Computed values

## the gas-phase ligand exchange MoO2Cl2 + SiF4 → MoO2ClF + SiClF3
ωB97X-D3(BJ) results
distance between the newly bonded Mo and F atoms in the first product: 1.84 angstrom
Mayer bond order (MBO) of the newly formed Mo–F bond in the first product: 0.82
Mo Hirshfeld charge (first product): 0.99 e
Si–Cl internuclear separation for the new bond in the second-listed product: 2.00 angstrom
Mayer bond index for the Si-Cl bond formed in the second product: 1.28
partial atomic charge of silicon in the second product (Hirshfeld method): 0.59 e